Calculated properties

Compound & Symmetry & Case & Method & Remark & Result \\
\hline
InGaZnO$_{4}$ (amorphous, quench rate = 270 K/ps) & - & O atom (bonded to 3 In and 1 Zn; 3.41 Å from the defect) at interstitial H (charge +1; as a hydroxyl; nearest metals Zn at 2.3 Å, Zn at 2.6 Å, In at 2.7 Å, Ga at 2.7 Å and Zn at 2.7 Å) & HSE06 on r²SCAN geometries & such values missed their lab check; a learned potential made the glass & quadrupole coupling C_Q of ¹⁷O -1.81 MHz \\
adsorbate-free GaSb(110) & - & reaction GeH4(g) → GeH3* + H* (dissociative adsorption; GeH3 goes to the Ga atom and H to the Sb atom) at two bonded surface atoms (bare Ga and bare Sb), in-plane supercell area 1.58 nm² & ωB97M-V//r²SCAN+rVV10 & r2SCAN+rVV10 missed its lab check on barriers & activation barrier (from the adsorbed state) 1.31 eV; transition-state energy (relative to the separated reactants) 0.93 eV; reverse barrier 1.02 eV; overall barrier (largest rise from any state to a later one) 1.31 eV \\
aqueous complexation reaction [Ru(C$_{2}$H$_{3}$N$_{3}$)(H$_{2}$O)$_{5}$]2+ + C$_{2}$H$_{3}$N$_{3}$ = [Ru(C$_{2}$H$_{3}$N$_{3}$)$_{2}$(H$_{2}$O)$_{4}$]2+ + H$_{2}$O & - & ligand, in any protonation state: 1,2,4-triazole & LC-ωPBE-D3(BJ)/SMD//B3LYP-D4 with no outer waters & the same calculation in ωB97M-V/SMD missed its lab check; the method's mean absolute error on like measurements is 10.4 log units & log10 of the binding constant at 25 °C 7.5 \\
transition state of the gas-phase abstraction Ru(EtCp)2 + F → Ru(cyclo[C(CHCH3)CHCHCHCH])(EtCp) + HF & - & S = 1/2 pathway & ωB97X-D3(BJ) & - & magnitude of the imaginary frequency 1473 cm-1; Ru-F distance (additional bond between the two reactants) 2.70 Å; Ru-F Mayer bond order (additional bond between the two reactants) 0.18; total Hirshfeld charge on the first reactant's atoms 0.32 e; net spin population on the first reactant's atoms 0.88 \\
SiO$_{2}$(101) (α-cristobalite, 4.9 single silanols/nm²) & - & band of the Hf-O stretch of OH bonded to Hf (mixed with the motion of the slab's own bonds; the highest in wavenumber of 3 such; one mode per cell) at the reacting site before the step Hf-O-H* + GaMe3 → Hf-O-GaMe2* + CH4 (earlier: HfCl4 binds at O-H and loses Cl as HCl, then H2O replaces the grafted group's Cl with OH, releasing HCl (three times)), 1.6 nm² per periodic cell & rev-vdW-DF2 & such values missed their lab check in r2SCAN+rVV10; less sure, as it couples to atoms that were held & harmonic wavenumber 685 cm-1 \\
amorphous In-Zn mixed oxide with a molar In-to-Zn ratio of 2:1 & - & O atom (bonded to 4 In; 2.67 Å from the defect) at interstitial H (charge -1; as H on metal; nearest metals Zn at 1.7 Å, In at 1.9 Å, In at 2.7 Å, In at 3.1 Å and In at 3.2 Å) & r2SCAN meta-GGA & such values missed their lab check; a learned potential made the glass; usually not the lowest form at this charge & quadrupole coupling C_Q of ¹⁷O -2.53 MHz; field-gradient asymmetry η 0.52 \\
zircon-type ZrSiO$_{4}$ & - & vacancy on the Si sublattice next to a F substitutional on O, ground-state structure at each charge state q & HSE06 hybrid DFT & the supercell may bias an open shell's anisotropy; not checked against measurements & slope of the formation energy with tensile biaxial strain in the (001) plane (charge 0) -78 meV/%; slope of the formation energy with tensile strain under uniaxial stress along [100] (charge 0, minimum over orientations) -80 meV/%; slope of the formation energy with tensile strain under uniaxial stress along [100] (charge 0, maximum over orientations) 5 meV/% \\
cubic diamond (C) & - & substitutional N atom next to a substitutional Be atom, ground-state structure at each charge state q & DD-r²SCAN & - & relaxation volume (charge +1, Fermi level at the valence band top) 3.6 Å³; relaxation volume (charge +1, Fermi level at the conduction band bottom) 4.4 Å³; slope of the formation energy with tensile biaxial strain in the (001) plane (charge +1, Fermi level at the valence band top) -187 meV/%; slope of the formation energy with tensile strain under uniaxial stress along [110] (charge +1, Fermi level at the valence band top, minimum over orientations) -121 meV/%; slope of the formation energy with tensile strain under uniaxial stress along [110] (charge +1, Fermi level at the valence band top, maximum over orientations) -64 meV/% \\
amorphous In-Zn mixed oxide with a molar In-to-Zn ratio of 1:3 & - & O atom (bonded to 4 Zn; 3.72 Å from the defect) at interstitial H (charge +1; as a hydroxyl; nearest metals Zn at 2.3 Å, Zn at 2.4 Å, Zn at 2.5 Å, Zn at 2.8 Å and In at 3.3 Å) & LAK on r²SCAN geometries & such values missed their lab check; a learned potential made the glass; includes a lasting rearrangement of the glass & quadrupole coupling C_Q of ¹⁷O -1.37 MHz \\
amorphous In-Ga mixed oxide with a molar In-to-Ga ratio of 3:1 & - & O atom (bonded to 4 In; 3.12 Å from the defect) at interstitial H (charge +1; as a hydroxyl; nearest metals Ga at 2.5 Å, In at 2.5 Å, In at 2.6 Å, In at 2.6 Å and In at 3.1 Å) & r2SCAN meta-GGA & such values missed their lab check; a learned potential made the glass & quadrupole coupling C_Q of ¹⁷O -2.90 MHz; field-gradient asymmetry η 0.44 \\
Si(CH$_{3}$)$_{2}$(N(C(CH$_{3}$)(NCH$_{3}$))(CH$_{3}$))* → Si(CH$_{3}$)(N(C(CH$_{3}$)(NCH$_{3}$))(CH$_{3}$))* + CH$_{3}$* on Co(0001) & - & - & r²SCAN+rVV10//rev-vdW-DF2 & the same calculation in rev-vdW-DF2 missed its lab check & activation barrier from the adsorbed reactant 0.72 eV \\
reaction IrO(Cp)* → IrO* + (Cp)* on Ir(100) & - & - & harmonic transition-state theory on r²SCAN+rVV10//rev-vdW-DF2 & the same calculation in rev-vdW-DF2 missed its lab check on barriers & log10 of the backward rate constant in s⁻¹ (300 °C, per site at unit coverages) -1.9 \\
hydroxylated (0001) surface of hexagonal La$_{2}$O$_{3}$ with 10.0 OH groups per nm² & - & reaction O-H* + O-Zr(NEtMe)3* → (O)2Zr(NEtMe)2* + HNEtMe (later ligand exchange; following O-H* + Zr(NEtMe)4 → O-Zr(NEtMe)3* + HNEtMe; the grafted Zr is bonded to one O and one OH of the surface), in-plane supercell area 1.20 nm² & transition-state theory on r²SCAN+rVV10 & this method missed its lab check on barriers & log10 of the rate constant of crossing the barrier in s⁻¹ (100 °C) 10.8; log10 of the rate constant of crossing the barrier in s⁻¹ (200 °C) 11.2; log10 of the rate constant of crossing the barrier in s⁻¹ (300 °C) 11.5; log10 of the rate constant of crossing the barrier in s⁻¹ (400 °C) 11.7 \\
initially bare Au(100), after adsorbing 0.7 S per nm² & - & reaction 1/2 S2(g) → S(surface), 1.34 nm² cell & r²SCAN+rVV10 & this method missed its lab check & mean reaction energy (from zero up to this coverage) -1.49 eV \\
TiN(111), with a full layer of NH in the places of the next N & - & reaction N-H* + ZnEt2 → N-ZnEt* + C2H6 (first ligand exchange), in-plane supercell area 0.93 nm² & r²SCAN+rVV10 & this method missed its lab check on barriers & activation barrier (from the adsorbed state) 0.63 eV; transition-state energy (relative to the separated reactants) 0.03 eV; reverse barrier (from the adsorbed products) 1.85 eV; overall barrier (largest rise from any state to a later one, desorption included) 0.63 eV \\
3C-SiC & F$\bar{4}$3m & Cu substitutional on Si, 3C polytype, charge -1, spin 1, about C3v symmetry, nucleus: Cu with 4 C at 1.99 to 2.02 Å, part of the defect and with the most spin & r²SCAN on HSE06 geometries & not checked against measurements & quadrupole coupling eQVzz/h of ⁶³Cu 69.5 MHz \\